Computed values

Crystal	Symmetry	System	Functional	Remark	Result
Ge(100)-(2×1) with one OH and one H per dimer, all OH on the same side of the dimer row	-	reaction O-H* + SiCl4 → O-SiCl3* + HCl (first ligand exchange), 1.28 nm² simulation cell	transition-state theory on r2SCAN+rVV10	this method missed its lab check on barriers	log10(k/s⁻¹) from the adsorbed state at 300 °C 10.0; log10(k/s⁻¹) from the adsorbed state at 400 °C 10.5
the reactant complex of the gas-phase ligand exchange Cu(dmap)2 + Zn(C2H5)2 → Cu(C2H5)(dmap) + Zn(C2H5)(dmap)	-	doublet; dmap: 1-dimethylamino-2-propoxide	r2SCAN-D4//ωB97X-D3(BJ)	not checked against measurements	enthalpy change from the free reactants at 298 K -66.8 kJ/mol
a free-standing (010) film of 6 cation layers cut from polar orthorhombic (Pca21) Hf0.5Zr0.5O2	-	polar axis c, Hf and Zr in alternate planes, 2×1 cell, bare, doped with 2 Y for Hf and 1 O vacancy per 53 Å² cell, dopants in the second cation layer	r2SCAN+rVV10	not checked against measurements; includes a move of the O vacancy to the surface	average ECN of Y 6.75; average nearest-neighbor bond length of Y 2.298 Å; mean Bader charge qB of yttrium 2.25 e; shortest Y–Y distance 3.67 Å; d_min(Y–V_O) 3.85 Å; average change in bond vectors far from the dopants 0.12 Å
molybdenum mononitride (MoN)	No. 62	germanium diffusion via vacancies, substituting for Mo, with an Mo vacancy partner, cell setting b < c < a	RPBE on r2SCAN geometries	not checked against measurements; the perfect host can distort, which makes this less sure; a structure wasn't relaxed in its final electronic state; activation energies built on it missed their lab check	diffusion barrier along [010] 2.65 eV; upper bound on the migration barrier for three-dimensional diffusion 3.16 eV; peak energy of the highest impurity–vacancy exchange step, measured from the most strongly bound impurity–vacancy pair 2.65 eV
germanium vacancy (V_Ge) near the interface of SiO2 with (110)-oriented Si0.75Ge0.25 biaxially strained to match silicon	-	2.8 Å deep in Si0.75Ge0.25, measured from interface 1, 4-fold coordinated by Si	TASK	one site in one model; a nearby site is lower; a lower state of another sort isn't counted; includes a wider rearrangement of the stack; not converged with the cell's size; the same calculation in HSE06 missed its lab check	effective correlation energy U_eff at charge state 0 1.14 eV; effective correlation energy U_eff at charge state -1 0.41 eV
silver interstitial in amorphous W39Si23N38	-	largest interstitial voids as initial sites, relaxed, arithmetic mean over sites	r2SCAN	this method missed its lab check; a learned potential made the glass; some hops end in hardly any well; single hops understate the barrier to diffusion	lowest single-hop migration barrier 1.95 eV
amorphous indium-gallium oxide (1:2 In:Ga)	-	O atom (bonded to 2 In and 1 Ga at 1.80 to 2.25 Å), defect-free, melt-quenched sample 6	LAK on r2SCAN geometries	such values missed their lab check; a learned potential made the glass	oxygen-17 quadrupolar coupling C_Q 4.22 MHz
gas-phase ion-pair formation e⁻ + LaH(tBu)2 → La(tBu)2⁺ + H⁻ + e⁻	-	-	B2GP-PLYP-D3(BJ)//ωB97X-D3(BJ)	not checked against measurements	thermochemical threshold Eth(0 K) 6.80 eV
the reaction CH3OH* → CH2OH* + H* on Ir(111) precovered with 2.9 PF3 per nm²	-	1.03 nm² cell	RPBE//rev-vdW-DF2	any barrier to entering the layer is left out	ETS − E(gas-phase reactant) 0.79 eV
monoclinic (P21/c) HfO2 where La occupies 6.25% of the cation sites and H occupies 3.12% of the anion sites	-	σ = 0, single SQS configuration, Hf30La2O62H2	r2SCAN+rVV10	not checked against measurements	direction-averaged optical permittivity 4.61
fluorinated α-Al2O3(0001) with 10.2×10¹⁴ F/cm²	-	ligand transfer F* + Al(CH3)3 → CH3* + AlF(CH3)2, which hands CH3 to a top Al atom (originally bonded to 2 O and 2 F; already with 1 CH3 in place of as many F), in-plane supercell area: 1.37 nm2	ωB97M-V//r2SCAN+rVV10	not checked against measurements; the ligand ends on another atom; the starting surface has a lower form	ΔE (separated reactants → separated products) -0.43 eV
SiO2 (α-cristobalite) (101) with 2.4 (CH3)3SiO– and 2.4 OH per nm²	-	one impact of a neutral 25 eV Ar atom, θi = 0°, aimed at a spot 0.1 Å from the highest-lying Si atom, trajectory line 0.87 Å from H lying 2.2 Å above the top and 1.28 Å from C lying 1.2 Å above the top, T = 0 K, depth counted down from the host's highest atom, negative above it	r2SCAN molecular dynamics	one trajectory, not a mean	distance of the incident particle from the nearest target atom 40.6 fs into the simulation 1.64 Å; distance of the incident particle from the nearest target atom 46.2 fs into the simulation 1.81 Å; distance of the incident particle from the nearest target atom 96.6 fs into the simulation 3.21 Å; distance of the incident particle from the nearest target atom 142.1 fs into the simulation 3.32 Å; distance of the incident particle from the nearest target atom 164.7 fs into the simulation 3.09 Å; distance of the incident particle from the nearest target atom 210.4 fs into the simulation 3.03 Å
rutile GeO2	P42/mnm	Al on Ge's site, net spin 1 μB at charge 0 and 0 μB at charge -1	HSE06	-	ΔQ (0/-1) 2.08 amu^½ Å; largest atom displacement on changing charge state, 0/-1 0.17 Å
pristine (110) face of NiAl	-	ordered monolayer of the phosphonic acid C4H11O3P (R-PO(OH)2 → RPO3* + H2, R = butyl), coverage 4.33 molecules nm⁻², 1 per surface cell	optB88-vdW on rev-vdW-DF2 geometries	this kind of calculation missed its lab check; such changes were mostly too negative; noisy by about 0.05 eV	work function change upon coating -2.02 eV
a Si vacancy with added H near the interface of HfSiO4 on Si(001)	-	3.1 Å into the Si from interface 1, the upper (001) face of Si against HfSiO4	HSE06	one site in one model; includes a wider rearrangement of the stack; this method missed its lab check	E(0/-1) − EV, with EV of Si 0.75 eV
amorphous indium-gallium oxide (1:5 In:Ga)	-	O atom (neighbours Ga at 1.79 Å (which has 4 O), Ga at 1.93 Å (5 O), In at 2.17 Å (6 O)), defect-free, quenched sample 3, rearranged to a lower-energy structure, broadened by 1 eV, energy axis aligned to the experimental ZnO peak	LAK with a full core hole on r2SCAN geometries	not checked against measurements; a learned potential made the glass	O K-edge absorption cross section at the 1st of 3 peaks 1.22 Mb; O K-edge absorption cross section at the 2nd of 3 peaks 0.74 Mb; absolute height of the 3rd of 3 oxygen K-edge absorption peaks 0.66 Mb
wurtzite gallium nitride	No. 186	complex of arsenic at the nitrogen position and manganese at the gallium position, charge +1, spin 3/2, about Cs symmetry, nucleus: Mn with 3 N at 1.89 to 1.90 Å and 1 As at 2.28 Å, part of the defect and with the most spin	r2SCAN on HSE06 geometries	transition-metal guests' couplings missed their lab check; the orbital term is left out, and may be large	A_iso(⁵⁵Mn) -42.2 MHz; ⁵⁵Mn anisotropic hyperfine coupling b (A∥ = a + 2b) -7.02 MHz
Si-N cleavage reaction in silicon nitride wet etching by aqueous HF2⁻ (model cluster Si(NH2)2(OH)-NHSiH3)	-	2 additional explicit water molecules, 1 M etchant, associative mechanism	PBE0-D3(BJ)/SMD//B3LYP-D4	this method missed its lab check	ΔGRC relative to isolated reactants (T = 25 °C) 9.5 kJ/mol; activation free energy from the separated reactants to the first transition state (Si–F bond formation) at 25 °C 46.8 kJ/mol; Gibbs energy change from the separated reactants to the first intermediate (adduct) at 25 °C -25.6 kJ/mol; Gibbs energy at 25 °C of the second transition state, where the silicon–fluorine bond forms, referenced to infinitely separated reactants 46.4 kJ/mol; Gibbs free energy change from the separated reactants to the second intermediate, an adduct, at 25 °C 18.3 kJ/mol; free energy of the H-transfer transition state TS3 relative to the isolated reactants at 25 °C 33.7 kJ/mol
reaction Al(CH3)2Cl* → Al(CH3)Cl* + CH3* on Al-terminated θ-CuAl2(001) precovered with 2.2 Me-amd per nm²	-	1.83 nm² cell, Me-amd: N,N'-dimethylacetamidinate	harmonic transition-state theory on optB88-vdW//rev-vdW-DF2	the same calculation in rev-vdW-DF2 missed its lab check on clean surfaces' barriers; the layer has a lower arrangement that the search missed; the barrier may be too high, as the path starts above the reactants' lowest state; counts from the reactant's rearranged layer; the top may be too high, as its layer is in a higher form than the reactant's; may be too fast, as any rise to the separated fragments isn't counted	log10(sr) at 300 °C, with sr the reactive sticking coefficient without blocking by the layer -1.3
glassy Ga2O3	-	Ga atom (with a share of the trapped electrons; neighbours O at 1.92, 1.97 and 2.11 Å; nearest metal Ga at 2.85 Å; 3.16 Å from the defect) at interstitial H (charge -1; as a hydroxyl; nearest metals Ga at 2.5 Å, Ga at 2.5 Å, Ga at 2.7 Å, Ga at 3.2 Å and Ga at 3.2 Å)	LAK ΔSCF on r2SCAN geometries	not checked against measurements; a learned potential made the glass; metals trap two of the electrons; without the cell's charged background, about 0.2 eV higher per unit of positive charge	Ga 2p chemical shift in binding energy, referenced to the average of all Ga sites in the defect-free film -1.07 eV
clean GaAs(001) with the c(4×4)β reconstruction	-	reaction Bi(CH3)3(g) → Bi(CH3)2* + CH3* (dissociative adsorption) at the two atoms of one dimer (bare As and bare As), mid-block dimer, 1.28 nm² periodic cell	r2SCAN+rVV10	this method missed its lab check on barriers	Ea from the adsorbed state 1.91 eV; transition-state energy relative to the separated reactants 1.48 eV; Ea,rev 2.37 eV; overall activation energy, largest rise from any state to a later one 1.91 eV
isolated Zn_ad on Cl:Si(100)-(2×1) (one Si–Cl bond per dimer atom)	-	-	PBEsol	the same calculation in r2SCAN+rVV10 missed its lab check on metal adatoms	adsorption energy relative to the free atom (negative = bound) -0.529 eV
Ti diffusion along the Σ3(111)[1-10] symmetric tilt GB in fcc Rh	-	-	RPBE	the same calculation in r2SCAN missed its lab check	ΔE_seg (reference: most stable solute site in bulk Rh, negative = segregation favored) -0.08 eV
gaseous La(NH2)(OiPr)2	-	name: amidodiisopropoxolanthanum	ωB97X-D3(BJ)	-	distance between La and N 2.317 Å; lanthanum–oxygen distance (centre to ligand) 2.192 Å; N–La–O angle 114 °; bond angle ∠(O–La–O) 120 °